Computed values

1. YCu6Ge2 (P4/mmm, #123), neutral hydrogen at an interstitial site (H_i), 36-atom simulation cell: r2SCAN+rVV10 density of states within about 0.4 eV of the Fermi energy 0.285 states/eV per atom